## LaPdGeN in P4/nmm
AM05 results
calculated electronic band gap: 0.00 eV

## BeSe3Te2Zn4 in Imm2, no. 44, [010] axis strained uniaxially by -1%
HLE17 results
calculated electronic band gap: 2.04 eV

## Ag2BiBr3Cl3Na in P1, no. 1
DFT-HSE06 results
calculated electronic band gap: 3.69 eV

## PSbSiZn in Cc, no. 9, biaxially strained by +0.75% in the (001) plane
DFT-HSE06 results
calculated electronic band gap: 1.39 eV